Crystal	Space group	Functional	Result
LiAtO3	P63	r²SCAN	mean Bader charge (Li) 0.90 e; mean Bader charge (At) 2.75 e; mean Bader charge (O) -1.22 e
Zr3Ir2CuZnGa2	Amm2	r²SCAN	mean Bader charge (Zr) 1.68 e; mean Bader charge (Ir) -1.91 e; mean Bader charge (Cu) -0.76 e; mean Bader charge (Zn) -0.16 e; mean Bader charge (Ga) -0.15 e
C₁₂H₂₀N₂O₆	P1̄	r²SCAN+rVV10	mean Bader charge (C) 0.59 e; mean Bader charge (H) 0.16 e; mean Bader charge (O) -1.26 e; mean Bader charge (N) -1.33 e
CuAu₁₄Zn	Amm2	r²SCAN	mean Bader charge (Cu) 0.38 e; mean Bader charge (Au) -0.07 e; mean Bader charge (Zn) 0.67 e
TlIBr₃	P1̄	r²SCAN+rVV10	mean Bader charge (Tl) 0.72 e; mean Bader charge (I) 0.54 e; mean Bader charge (Br) -0.42 e
Na3Sr2YbBiAs2	Amm2	r²SCAN+rVV10	mean Bader charge (Na) 0.76 e; mean Bader charge (Sr) 1.36 e; mean Bader charge (Yb) 1.32 e; mean Bader charge (Bi) -2.11 e; mean Bader charge (As) -2.11 e
ScCo₄In	F4̄3m	r²SCAN	mean Bader charge (Sc) 1.52 e; mean Bader charge (Co) -0.40 e; mean Bader charge (In) 0.10 e
Li₃YBi₂S₆	C2/m	r²SCAN	mean Bader charge (Li) 0.91 e; mean Bader charge (Y) 2.03 e; mean Bader charge (Bi) 1.38 e; mean Bader charge (S) -1.25 e
Sb2O5	Cmmm	r²SCAN	mean Bader charge (Sb) 3.23 e; mean Bader charge (O) -1.29 e
Mg4Pd2Cu	R-3m	r²SCAN	mean Bader charge (Mg) 1.51 e; mean Bader charge (Pd) -2.56 e; mean Bader charge (Cu) -0.95 e
BiNiNpO6	P-31c	r²SCAN+U	mean Bader charge (Bi) 2.11 e; mean Bader charge (Ni) 1.35 e; mean Bader charge (Np) 2.92 e; mean Bader charge (O) -1.06 e
Y2Zn2Si3	Cmcm	r²SCAN	mean Bader charge (Y) 1.59 e; mean Bader charge (Zn) -0.15 e; mean Bader charge (Si) -0.96 e
BaCaMgSn₂	I4̄m2	r²SCAN	mean Bader charge (Ba) 1.27 e; mean Bader charge (Ca) 1.30 e; mean Bader charge (Mg) 1.28 e; mean Bader charge (Sn) -1.93 e
Ba₈Bi₃PBr₄	R3̄m	r²SCAN+rVV10	mean Bader charge (Ba) 1.35 e; mean Bader charge (Bi) -1.78 e; mean Bader charge (P) -1.93 e; mean Bader charge (Br) -0.87 e
manganic fluoride	P4/m	r²SCAN+U	mean Bader charge (Mn) 2.10 e; mean Bader charge (F) -0.70 e
C₇H₉NO₂S	P1	r²SCAN+rVV10	mean Bader charge (C) -0.05 e; mean Bader charge (H) 0.16 e; mean Bader charge (O) -1.40 e; mean Bader charge (N) -1.46 e; mean Bader charge (S) 3.22 e
La2NiCu3Ga4	P-4m2	r²SCAN	mean Bader charge (La) 1.54 e; mean Bader charge (Ni) -0.54 e; mean Bader charge (Cu) -0.55 e; mean Bader charge (Ga) -0.22 e
C₁₆H₂₄AgKN₄O₁₂	I4/m	r²SCAN+rVV10	mean Bader charge (K) 0.93 e; mean Bader charge (Ag) 1.14 e; mean Bader charge (C) 0.75 e; mean Bader charge (O) -1.25 e; mean Bader charge (N) -1.25 e; mean Bader charge (H) 0.25 e
Rb2SiCl6	Fm-3m	r²SCAN+rVV10	mean Bader charge (Rb) 0.87 e; mean Bader charge (Si) 2.87 e; mean Bader charge (Cl) -0.77 e
Ca₂Os₂Ge₂C	C2/m	r²SCAN	mean Bader charge (Ca) 1.42 e; mean Bader charge (Os) -0.52 e; mean Bader charge (Ge) -0.36 e; mean Bader charge (C) -1.07 e
Co₃FeS₈	R3̄	r²SCAN	mean Bader charge (Co) 0.73 e; mean Bader charge (Fe) 0.82 e; mean Bader charge (S) -0.38 e
MoRuP	Pnma	r²SCAN	mean Bader charge (Mo) 0.88 e; mean Bader charge (Ru) -0.25 e; mean Bader charge (P) -0.63 e
Y₃Ga₈Al₃	Immm	r²SCAN	mean Bader charge (Y) 1.55 e; mean Bader charge (Ga) -0.77 e; mean Bader charge (Al) 0.49 e
La₂Ni₃PtAs₄	P4̄m2	r²SCAN	mean Bader charge (La) 1.59 e; mean Bader charge (Ni) -0.09 e; mean Bader charge (Pt) -0.79 e; mean Bader charge (As) -0.53 e
SrCaPt₄	F4̄3m	r²SCAN	mean Bader charge (Sr) 1.37 e; mean Bader charge (Ca) 1.43 e; mean Bader charge (Pt) -0.70 e
LaAgMo2O8	P-3m1	r²SCAN	mean Bader charge (Ag) 0.75 e; mean Bader charge (La) 2.29 e; mean Bader charge (Mo) 2.72 e; mean Bader charge (O) -1.06 e
TiPd3Al2	P4/mmm	r²SCAN	mean Bader charge (Ti) 1.31 e; mean Bader charge (Pd) -1.68 e; mean Bader charge (Al) 1.86 e
Pd₂Sn₈Sb	P1	r²SCAN	mean Bader charge (Pd) -0.71 e; mean Bader charge (Sn) 0.22 e; mean Bader charge (Sb) -0.30 e
C₄H₅N₃	C2/c	r²SCAN+rVV10	mean Bader charge (C) 0.71 e; mean Bader charge (H) 0.23 e; mean Bader charge (N) -1.33 e
Ta₅Zn	Cmmm	r²SCAN	mean Bader charge (Ta) 0.14 e; mean Bader charge (Zn) -0.68 e
MgGa₅	C2/m	r²SCAN	mean Bader charge (Mg) 1.57 e; mean Bader charge (Ga) -0.31 e
RaVSeS₂	Amm2	r²SCAN+rVV10	mean Bader charge (Ra) 1.56 e; mean Bader charge (V) 1.54 e; mean Bader charge (Se) -0.98 e; mean Bader charge (S) -1.06 e